1. NaPF6 [Fm-3m]: GGA-PBEsol (remark: doubtful) lowest optical-branch frequency at the BZ center (negative for an imaginary mode) -31.78 cm-1
2. Ba2ZrSnO6 [Fm-3m], ε = +1.5% along [111], all other strain components zero: RPBE conduction-band effective mass 0.45 m0